Simulation summary

Within RPBE, diffusion of the Si self-interstitial along the Σ5 (310)[001] symmetric tilt grain boundary in fluorite CoSi2 (remark: not checked against measurements; the defect's lowest form includes an antisite, and might come apart) is found to have a segregation energy referenced to the identical defect in bulk CoSi2 (negative values favor segregation) of -1.05 eV.